Computed values

Crystal  System  Method  Remark  Result
bare Al(111)  N atom (bonded to 2 H and N, and to Al of the surface) of intact adsorbed N2H4, coverage 0.91 per nm²  r2SCAN+rVV10  -  bond length N-H 1.02 Å; bond length N-N 1.46 Å; bond length N-Al (to the surface) 2.09 Å; height above the adsorbate-free surface's top heavy atom 2.4 Å
aminated (001) surface of monoclinic HfO₂ with 3.8 bridging NH₂ and 3.8 bridging OH groups per nm²  surface N atom (bonded to 2 H, O and Hf; donating an H bond to O; 0.1 Å above the adsorbate-free surface's top heavy atom) beside reacted XeF2 (split into Xe (with no bond to the surface) and 2 × F (on Hf)), surface coverage 0.95 nm⁻²  r2SCAN+rVV10  the surface is metastable, as it has a lower form; other products may be lower  bond length N-H 1.02 Å; bond length N-O 1.44 Å; bond length N-Hf 2.35 Å; hydrogen-bond length from H to its acceptor (donated to O) 2.23 Å
bare Ni(111)  N atom (in NH2; bonded to 2 H, and to 2 Ni of the surface; one of 2 alike) of the adsorbed product of the step N2H4 → NH2* + NH2* (N2H4 dissociates at its N-N bond), coverage 1.20 per nm²  r2SCAN+rVV10  the product may have lower forms  bond length N-H 1.02 Å; bond length N-Ni (to the surface) 1.93 Å; height above the adsorbate-free surface's top heavy atom 1.6 Å
adsorbate-free Si(100) with buckled Si-Si dimers in a p(2×2) arrangement  N atom (in C8H21N2Si; bonded to H, C and Si, and to Si of the surface) of reacted SiH2(NHtBu)2 (split into C8H21N2Si (on Si) and H (on Si)), surface coverage 0.42 nm⁻²  r2SCAN+rVV10  other products may be lower  bond length N-H 1.03 Å; bond length N-C 1.53 Å; bond length N-Si 1.88 Å; bond length N-Si (to the surface) 1.95 Å; height above the adsorbate-free surface's top heavy atom 1.5 Å
fully NH-covered TiN(111), with NH on the N sites that continue the bulk lattice  surface N atom (bonded to H and 3 Ti, and to Ti of the adsorbate; donating an H bond to I; 0.1 Å above the adsorbate-free surface's top heavy atom; one of 2 alike) beside the adsorbed product of the step N-H* + TiI4 → N-TiI3* + HI, surface coverage 1.08 nm⁻²  r2SCAN+rVV10  an idealized termination; the product may have lower forms  bond length N-H 1.03 Å; shortest bond length N-Ti 2.08 Å; longest bond length N-Ti 2.16 Å; bond length N-Ti (to the adsorbate) 2.16 Å; hydrogen-bond length from H to its acceptor (donated to I) 2.72 Å
β-Si₃N₄(0001) termination carrying 6.0 NH₂ + 6.0 NH per nm²  surface N atom (bonded to H and Si, and to Si of the adsorbate; donating an H bond to N; 0.1 Å above the adsorbate-free surface's top heavy atom) beside the adsorbed product of the step N-SiH(NMe2)2* + H → N-Si(NMe2)2* + H2 (earlier: SiH(NMe2)3 binds at N-H and loses NMe2 as HNMe2), surface coverage 0.67 nm⁻²  r2SCAN+rVV10  the product may have lower forms  bond length N-H 1.02 Å; bond length N-Si 1.73 Å; bond length N-Si (to the adsorbate) 1.72 Å; hydrogen-bond length from H to its acceptor (donated to N) 2.16 Å